DFT results

Formula	Theory	Remark	Energy at the step's foot relative to the terrace [eV]
single W atom adsorbed at an A-type, square-microfaceted step of Ag(111)	r2SCAN+rVV10	the adatom is metastable, as it's lower once it enters or rearranges the surface	-0.900
Zn adatom at a close-packed Au(100) step	PBEsol	-	-0.103
isolated Ru adatom at the B-type step of Ru(0001), triangular microfacet, with every third step-edge site occupied by Ni	RPBE	functionals disagree on its spin; the added element's arrangement is assumed	-0.410
a single Al adatom at a B step (with a triangular microfacet) of Zn(0001)	r2SCAN+rVV10	the adatom is metastable, as it's lower once it enters or rearranges the surface	-0.586
isolated Ni adatom at the B-type step (triangular microfacet) on Zr(0001)	RPBE	the adatom is metastable, as it's lower once it enters or rearranges the surface; the program warned about an electronic state; the slab's magnetism may be an artefact	-0.330
Ta adatom at a close-packed Rh(100) step	RPBE	-	-0.380
Ir adatom at a close-packed Ni(100) step	RPBE	the adatom is metastable, as it's lower once it enters or rearranges the surface	-0.366
single Os adatom at a B-type step on Os(0001)	r2SCAN+rVV10	-	-0.720
single Ir atom adsorbed at an A-type, square-microfaceted step of Pt(111)	r2SCAN+rVV10	functionals disagree on its spin; the slab's magnetism may be an artefact	-1.449
a single Mo adatom at an A step (with a square microfacet) of fcc Co(111)	r2SCAN+rVV10	the adatom is metastable, as it's lower once it enters or rearranges the surface; functionals disagree on its spin	-0.612
isolated Bi adatom at the B-type step (triangular microfacet) on Hf(0001)	RPBE	the program warned about an electronic state	-0.445
Ir adatom at a close-packed V(110) step	RPBE	-	-0.489
a single Al adatom at an A step (with a square microfacet), with In in every second site of its edge, of Al(111)	PBEsol	the adatom is metastable, as it's lower once it enters or rearranges the surface; the added element's arrangement is assumed	-0.596
isolated Au adatom at the B-type step (triangular microfacet) on Ir(111)	RPBE	-	-0.421